crystal & system & functional & remark & adatom binding energy E$_{b}$, free-atom reference (positive = bound) [eV] \\
\hline
single Cu adatom on clean α-Al$_{2}$O$_{3}$(0001) & unreacted with the surface & DFT (PBEsol) & the same calculation in r2SCAN+rVV10 missed its lab check & 1.20 \\
individual platinum adatom on the surface of monolayer 1T-HfS$_{2}$ & reactive adsorption included & rev-vdW-DF2 & the same calculation in r2SCAN+rVV10 missed its lab check; it reacts with the surface, and a lower structure may well be missing; the program warned about an electronic state & 4.61 \\
single Cu atom adsorbed on the pristine β-Mo$_{2}$N(001) surface & unreacted with the surface & DFT (PBEsol) & the same calculation in r2SCAN+rVV10 missed its lab check & 3.63 \\
a single Rh adatom on monolayer MoS2 & unreacted with the surface & r²SCAN+rVV10 & this method missed its lab check & 2.98 \\
single Ag adatom on monolayer h-BN & unreacted with the surface & DFT (PBEsol) & the same calculation in r2SCAN+rVV10 missed its lab check & 0.13 \\
a single Ir adatom on bare tetragonal W2N(001), of the β-Mo2N type & including any reaction with the surface & DFT (PBEsol) & the same calculation in r2SCAN+rVV10 missed its lab check; it reacts with the surface, and a lower structure may well be missing; the surface is metastable, as it has a lower form & 8.27 \\
single Ir adatom on bare C54-TiSi2(001) & reactive adsorption included & DFT (PBEsol) & the same calculation in r2SCAN+rVV10 missed its lab check; may include a change of the surface itself; it reacts with the surface, and a lower structure may well be missing; the thin slab distorts; the surface is metastable, as it has a lower form & 9.27 \\
single Rh adatom on β-Si3N4(0001) with 6.0 Si-H and 6.0 NH per nm² & reactive adsorption included & r²SCAN+rVV10 & this method missed its lab check; it reacts with the surface, and a lower structure may well be missing & 3.05 \\
a single W adatom on monolayer MoSe2 & unreacted with the surface & r²SCAN+rVV10 & this method missed its lab check; rests on an intact structure that is metastable against reacting with the surface & 1.58 \\
single In adatom on a clean TiN(111) slab terminated by Ti & unreacted with the surface & RPBE & the same calculation in r2SCAN+rVV10 missed its lab check; the program warned about an electronic state; the slab's magnetism may be an artefact & 2.55 \\
a single W adatom on 4H-SiC(0001), with one H on each top Si atom & including any reaction with the surface & rev-vdW-DF2 & the same calculation in r2SCAN+rVV10 missed its lab check; it reacts with the surface, and a lower structure may well be missing & 3.33 \\
individual rhodium adatom on the surface of monolayer 1T-SnS$_{2}$ & unreacted with the surface & DFT (PBEsol) & the same calculation in r2SCAN+rVV10 missed its lab check & 5.71 \\
Ag adatom on bare TiC(100) & unreacted with the surface & r²SCAN+rVV10 & this method missed its lab check & 1.82 \\
isolated Ir atom on 2×1-reconstructed Ge(100) with each dimer atom capped by one H & reactive adsorption included & HSE06+D3(BJ)//r²SCAN+rVV10 & the same calculation in r2SCAN+rVV10 missed its lab check; it reacts with the surface, and a lower structure may well be missing & 4.75 \\
isolated Cu adatom on O-covered W(110) (0.5 ML O in threefold hollows, 2×1 structure) & unreacted with the surface & RPBE & the same calculation in r2SCAN+rVV10 missed its lab check & 2.33 \\
single adatom of Nb on a one-layer-thick WSe$_{2}$ sheet & unreacted with the surface & HSE06+D3(BJ)//r²SCAN+rVV10 & the same calculation in r2SCAN+rVV10 missed its lab check & 1.94 \\
single Ta adatom on Si(111), with one CH3 on each top Si atom & unreacted with the surface & DFT (PBEsol) & the same calculation in r2SCAN+rVV10 missed its lab check; may include a change of the surface itself; rests on an intact structure that is metastable against reacting with the surface; a lower structure may have been missed & 0.31 \\
Al adatom on bare GaAs(110) & unreacted with the surface & DFT (PBEsol) & the same calculation in r2SCAN+rVV10 missed its lab check & 2.52 \\
a single W adatom on Ir(111) & unreacted with the surface & DFT (PBEsol) & the same calculation in r2SCAN+rVV10 missed its lab check & 7.41 \\
single Co atom adsorbed on Cu(100) & unreacted with the surface & RPBE & the same calculation in r2SCAN+rVV10 missed its lab check & 2.61 \\
single Ni atom adsorbed on Ta(110) & unreacted with the surface & RPBE & the same calculation in r2SCAN+rVV10 missed its lab check & 4.54 \\
single Al atom adsorbed on Ag(111) & unreacted with the surface & RPBE & the same calculation in r2SCAN+rVV10 missed its lab check & 2.03 \\
single Mn adatom on α-cristobalite SiO2(101) with 4.9 single silanols per nm² & unreacted with the surface & DFT (PBEsol) & the same calculation in r2SCAN+rVV10 missed its lab check & 0.48 \\
a single Cu adatom on bare cubic TaN(100), distorted & unreacted with the surface & r²SCAN+rVV10 & this method missed its lab check; the slab's magnetism may be an artefact; a soft, vacancy-free slab, unlike the real crystal & 2.39 \\
Ag adatom on bare AlN(10$\bar{1}$0) & unreacted with the surface & rev-vdW-DF2 & the same calculation in r2SCAN+rVV10 missed its lab check & 1.44 \\
adsorbed Co monomer on clean NiSi(010) (Miller indices referred to the Pnma cell with shortest edge b) & reactive adsorption included & r²SCAN+rVV10 & this method missed its lab check; it reacts with the surface, and a lower structure may well be missing; the thin slab distorts; the surface is metastable, as it has a lower form & 5.03 \\
a single Rh adatom on bare InP(110) & including any reaction with the surface & DFT (PBEsol) & the same calculation in r2SCAN+rVV10 missed its lab check; it reacts with the surface, and a lower structure may well be missing & 5.33 \\
single Ir atom adsorbed on Pt(111) & unreacted with the surface & DFT (PBEsol) & the same calculation in r2SCAN+rVV10 missed its lab check & 5.58 \\
single In atom adsorbed on Ru(0001) & unreacted with the surface & RPBE & the same calculation in r2SCAN+rVV10 missed its lab check & 2.70 \\
single Sb atom adsorbed on Mo(110) & unreacted with the surface & DFT (PBEsol) & the same calculation in r2SCAN+rVV10 missed its lab check & 5.03 \\
single Sn atom adsorbed on Co(0001) & unreacted with the surface & RPBE & the same calculation in r2SCAN+rVV10 missed its lab check & 3.38 \\
one Al adatom on the clean monoclinic HfO$_{2}$($\bar{1}$11) surface & unreacted with the surface & r²SCAN+rVV10 & this method missed its lab check; rests on an intact structure that is metastable against reacting with the surface & 2.42 \\